reaction Ru(acac)* + H* → Ru* + Hacac* on Ru(10-15), Hacac: acetylacetone (enol), acac: acetylacetonate
functional: rev-vdW-DF2
remark: this method puts whole depositions too far uphill
Δ_rE for separately adsorbed species: 0.52 eV

reaction Mo((CH3)3CN)2(N(CH3)2)* → Mo((CH3)3CN)(N(CH3)2)* + (CH3)3CN* on Mo(111)
functional: RPBE//rev-vdW-DF2
remark: this method puts whole depositions too far uphill
Δ_rE for separately adsorbed species: -0.41 eV